r2SCAN gives NbMnRuIr (space group F-43m) (-0.5% biaxial strain in the (111) plane) an a-axis length of 6.208 angstrom, a ρ_calc of 12.25 g/cm3, a mean nearest-neighbour distance of 2.683 angstrom, a shortest center-to-vertex distance in the Ir coordination polyhedron of 2.683 angstrom, a maximum first-shell Ir–neighbour separation r_max of 2.703 angstrom and an out-of-plane strain normal to (111) of 0.371 %.
r2SCAN predicts that CdMg3S4 (space group R3m) (at 0.5 GPa) has an a-axis length of 4.031 angstrom, a unit cell dimension c of 39.50 angstrom, a ρ_calc of 2.810 g/cm3, a mean nearest-neighbour distance of 2.453 angstrom and a mean distance d_avg of the 4 nearest atoms from the Mg site of 2.453 angstrom.
r2SCAN gives ScTi2InC (space group P4/mmm) an a-axis length of 4.263 angstrom, a unit cell dimension c of 4.471 angstrom, a ρ_calc of 5.468 g/cm3 and a mean nearest-neighbour distance of 2.329 angstrom.
r2SCAN gives In4SnO8 (space group C2/m) (-2.4% uniaxial strain along [001]) (remark: doubtful: two programs disagree under PBEsol) an a-axis length of 13.36 angstrom.
r2SCAN gives Mg4GeSe5 (space group I4/m) an a-axis length of 8.722 angstrom, a unit cell dimension c of 5.508 angstrom, a ρ_calc of 4.476 g/cm3, a mean nearest-neighbour distance of 2.731 angstrom, a shortest center-to-vertex distance in the Se coordination polyhedron of 2.725 angstrom and a maximum first-shell Se–neighbour separation r_max of 2.806 angstrom.
r2SCAN gives Mg2Zn2S3Te (space group Amm2) (-1.2% uniaxial strain along [010]) an a-axis length of 4.015 angstrom, a cell parameter along the b axis of 8.025 angstrom, a unit cell dimension c of 11.56 angstrom, a ρ_calc of 3.593 g/cm3, a mean nearest-neighbour distance of 2.421 angstrom and a shortest center-to-vertex distance in the Zn coordination polyhedron of 2.366 angstrom.
r2SCAN predicts that Ag2GeTe2S (space group Cmc2_1) (at 1 GPa) has an a-axis length of 13.10 angstrom, a cell parameter along the b axis of 7.358 angstrom, a unit cell dimension c of 6.817 angstrom, a ρ_calc of 5.819 g/cm3, a mean nearest-neighbour distance of 2.456 angstrom and a shortest center-to-vertex distance in the Ge coordination polyhedron of 2.308 angstrom.
r2SCAN predicts that Ni3In2Sn (space group P6/mmm) has an a-axis length of 5.171 angstrom, a unit cell dimension c of 4.398 angstrom, a ρ_calc of 8.551 g/cm3 and a mean nearest-neighbour distance of 2.609 angstrom.
r2SCAN gives PtTeSe (space group P3m1) an a-axis length of 3.905 angstrom, a unit cell dimension c of 5.386 angstrom, a ρ_calc of 9.375 g/cm3, a mean nearest-neighbour distance of 2.609 angstrom and an average distance from Pt to its 6 nearest neighbors of 2.619 angstrom.
r2SCAN gives Zn2HfO4 (space group Cmmm) an a-axis length of 5.726 angstrom, a cell parameter along the b axis of 8.987 angstrom, a unit cell dimension c of 3.225 angstrom, a ρ_calc of 7.468 g/cm3, a mean nearest-neighbour distance of 1.967 angstrom and an average distance from Zn to its 4 nearest neighbors of 1.981 angstrom.
r2SCAN gives GaAl3N4 (space group R-3m) (-2% biaxial strain in the (0001) plane) an a-axis length of 2.829 angstrom, a unit cell dimension c of 28.43 angstrom, a ρ_calc of 5.226 g/cm3, a mean nearest-neighbour distance of 2.008 angstrom, a shortest center-to-vertex distance in the N coordination polyhedron of 1.996 angstrom and a maximum first-shell N–neighbour separation r_max of 2.061 angstrom.
r2SCAN gives La3Y3InGa2Ge3 (space group C2) (+1.5% biaxial strain in the (001) plane) an a-axis length of 9.556 angstrom, a cell parameter along the b axis of 11.46 angstrom, a unit cell dimension c of 6.084 angstrom, a ρ_calc of 5.958 g/cm3, a mean nearest-neighbour distance of 2.905 angstrom and a shortest center-to-vertex distance in the Ge coordination polyhedron of 2.665 angstrom.